PBE surface energies in the Wulff construction gives the RhAl (B2) phase at Al richness 0 an area fraction of the dominant facets of 61.0 %.
r2SCAN+U predicts that cubic perovskite SrFeO3 (Pm-3m) has a ρ_calc of 5.57 g/cc, a formation energy with respect to competing phases of -10 meV atom⁻¹ and a density of states at the Fermi level of 0.11 per eV per atom. Measurements on it find a density of 5.488 g/cm³ (perovskite, from unit-cell volume).
DFT (PBEsol) predicts that LaRhGe (Pnma) has a ρ_calc of 8.83 g/cc and a density of states at the Fermi level of 0.30 per eV per atom.
r2SCAN+U ΔSCF, scaled to measurement gives strontium thioaluminate (SrAl2S4) (P2_1, No. 4) an estimated energy of the first 4f–5d absorption band of Eu²⁺ of 2.94 eV.
VASP (PBE) gives As in −3.5% strained Si(001) in the presence of H (Δμ = −0.1 eV) a surface free energy of 0.318 J m-2, a clearing potential Δμ_clear of -0.909 eV, an average surface stress f of 0.962 N/m, a separation from the nearest phase boundary of 0.034 eV and an energy change on segregation of -0.726 eV.
DFT (PBE) predicts that the (211) facet of La3Bi (Pm-3m, No. 221) has a γ_surf of 0.8 J m-2.
r2SCAN meta-GGA gives uranium oxytelluride (UOTe) (P4/nmm, No. 129) a ρ_calc of 10.19 g/cc, a cohesive energy of 5.93 eV atom⁻¹ and a density of states at the Fermi level of 0.23 per eV per atom. Measurements on it find a density of 10.55 g/cm³ (tetragonal).
r2SCAN+rVV10 predicts that LiTiBi (P4/nmm, No. 129) has a maximum atomic magnetic moment μ_max of 1.18 Bohr magnetons, a volume magnetization μ0M of 0.00 T, an absolute spin polarisation at the Fermi level of 0.0 % and an energy by which FM order is favored over the best competing order of -14 meV per magnetic atom.